DFT results

PBEsol gives a neutral P-on-N antisite in GaAlNP (Pmm2) (32-atom cell, from the pure elements) a defect formation enthalpy ΔHf of 0.45 eV. SCAN gives a neutral Al vacancy (11-fold site) in δ-Al3Ni2 (P-3m1) (30-atom cell, Ni-rich) (remark: doubtful: it includes the strain energy of another functional's geometry) a defect formation enthalpy ΔHf of 2.33 eV. PBE+D3(BJ) gives neutral S on the W site (site 2 of 2) in trigonal W₂Mo₂SSe₇ (P3m1) (supercell size: 36 atoms, reference: pure elements) a defect formation enthalpy ΔHf of 4.39 eV. MACE-MPA-0 (machine-learned potential) predicts that neutral Mg on the Ag site in trigonal YAgMg (P31m) (supercell size: 27 atoms, reference: pure elements) has a defect formation enthalpy ΔHf of 0.22 eV. PBEsol predicts that neutral Si on the Ge site in hexagonal ordered Ge₁.₅Si₁.₅N₄ (P6̄) (supercell size: 28 atoms, reference: pure elements) has a defect formation enthalpy ΔHf of -2.38 eV. PBE gives a neutral S vacancy (next to 1 Mo and 2 Re) in a sheet of MoReS4 (36-atom cell, from the pure elements) (remark: doubtful: it includes the strain energy of another functional's geometry) a defect formation enthalpy ΔHf of 0.60 eV. SevenNet-0 (machine-learned potential) gives a neutral Sn vacancy defect in monoclinic SnSi₅ (P2/m) (24-atom cell, Sn-rich growth conditions) a defect formation enthalpy ΔHf of 1.44 eV. r2SCAN gives the neutral O interstitial in trigonal CdZn₂S₂Se (P3m1) (supercell size: 24 atoms, reference: pure elements) (remark: doubtful: it includes the strain energy of another functional's geometry) a defect formation enthalpy ΔHf of -0.12 eV. vdW-DF-C09 gives a neutral Ta vacancy defect in orthorhombic ordered Ta₀.₅Nb₀.₅P (Imm2) (supercell size: 36 atoms, reference: pure elements) (remark: doubtful: it includes the strain energy of another functional's geometry) a defect formation enthalpy ΔHf of 4.61 eV. PBE gives a neutral Ta vacancy defect (site 2 of 2) in monoclinic ZrTa₄C₅ (C2/m) (supercell size: 30 atoms, reference: pure elements) a defect formation enthalpy ΔHf of 5.48 eV. r2SCAN predicts that neutral Zn on the Cd site (site 2 of 2) in monoclinic MgCd₂ZnO₄ (Pm) (supercell size: 32 atoms, reference: pure elements) has a defect formation enthalpy ΔHf of -0.83 eV. PET-MAD-S 1.6 (machine-learned potential) gives a neutral W vacancy defect in hexagonal ordered W₀.₅Mo₀.₅Te₂ (P6̄m2) (supercell size: 24 atoms, reference: pure elements) (remark: doubtful: it includes the strain energy of another functional's geometry) a defect formation enthalpy ΔHf of 2.14 eV. SevenNet-l3i5 (machine-learned potential) gives a neutral H interstitial in diamond-cubic Ge (Fd-3m) (32-atom cell, from the pure elements) a defect formation enthalpy ΔHf of 0.82 eV. SevenNet-l3i5 (machine-learned potential) predicts that a neutral Mg vacancy defect (site 1 of 2) in hexagonal Mg₆LuSc (P6̄m2) (supercell size: 24 atoms, reference: pure elements) has a defect formation enthalpy ΔHf of 1.15 eV. PBE predicts that a neutral Pt vacancy defect in NiAs-type PtSn (P6₃/mmc) (32-atom cell, Sn-rich growth conditions) has a defect formation enthalpy ΔHf of 0.17 eV. PBEsol predicts that a neutral C vacancy (4-fold site) in Ga4C3 (R-3m) (28-atom cell, C-rich) (remark: doubtful) has a defect formation enthalpy ΔHf of 0.49 eV.